With PBE+D3(BJ), we obtain for GaB$_2$Al$_3$As$_6$ (P31m, trigonal) (remark: doubtful: it includes the strain energy of another functional's geometry) an energy of mixing from GaAlAs2 and BAlAs2 in the P3m1 structure of -29.22 meV/atom.
With PET-OMat-S (machine-learned potential), we obtain for MoWNbC$_3$ (Amm2, orthorhombic) a formation energy of -0.20 eV per atom.
Calculations on GeZrO$_4$ (P4/nbm, tetragonal) with AM05 yield a mean electron effective mass of 1.02 electron masses.
With PBEsol, we obtain for AlGa$_2$N$_3$(11$\bar{2}$0) surface (P3m1, trigonal) (6.3 Å film) an electron affinity of 3.93 eV.
Calculations on a neutral C interstitial in Nb3S4 (P63/m) (28-atom cell, Nb-rich) with PBEsol (remark: doubtful: it includes the strain energy of another functional's geometry) yield a formation energy of 2.69 eV.
As measured, PdSi (Pnma) has a formation enthalpy of -57.7 kJ/mol (298 K). Calculations on MnP-type PdSi (Pnma) with PBEsol yield a formation energy of -0.63 eV per atom.
Calculations on the (11-20) surface of SrAgCuSi (R3m) (4.2 Å film) with PBEsol yield a work function of 3.20 eV.
With PBE+D3(BJ), we obtain for a two-dimensional (2D) nanosheet of InTe (P$\bar{6}$m2, hexagonal) (1 layer) an ionization potential of 5.47 eV.
With PBE, we obtain for a (001) film of Co2Pd (about 12 Å thick ({110} on the underlying cubic axes), with Fe for the outermost Co) a density of states within about 0.2 eV of the Fermi level of 1.226 states/eV per atom, a spin polarisation near the Fermi level of -77.45 % and a largest spin moment on one atom of 3.037 μB.
With r2SCAN, we obtain for SnRh$_2$Ir(100) surface (I4/mmm, tetragonal) (4.0 Å film) a density of states within about 0.2 eV of the Fermi level of 1.060 states/eV per atom.
With PBEsol, we obtain for the $\mathrm{Cd_{In}}$ defect (site 2 of 4) in ordered In$_{0.8}$Al$_{0.2}$P (Cm, monoclinic) (1 in 12) a lattice constant a of 7.085 Å, a lattice constant b of 4.094 Å, a lattice constant c of 16.91 Å, a mean distance from the doped site to its 4 nearest neighbours of 2.518 Å and a change in volume per atom of -0.287 %.
As measured, Hf0.5Ti0.5O2 (orthorhombic, Pbcn) has a refractive index of 2.2 (film, at 550 nm, annealed, XPS Hf:Ti 0.38:0.62). Calculations on ordered Hf$_{0.5}$Ti$_{0.5}$O$_2$ (I4$_1$/a, tetragonal) with PBE yield a mean electronic relative permittivity of 5.797, a long-wavelength refractive index (mean over directions) of 2.408 and a birefringence (extraordinary less ordinary index) of -0.192.